First-principles data

formula  case  theory  remark  Bader charge of F (ground state) [e]  range of the initial-state F 1s shifts over the like atoms (highest less lowest) [eV]
fluorinated m-HfO₂(1̄11) slab with 18.3 F atoms per nm² of surface  surface F atom (bonded to Hf; 0.5 Å below the adsorbate-free surface's top heavy atom; one of 2 alike) beside intact adsorbed CoCp(CO)2, coverage 0.76 per nm²  r2SCAN on r2SCAN+rVV10 geometries  the surface is metastable, as it has a lower form; a bond of the surface opens  -0.68  0.18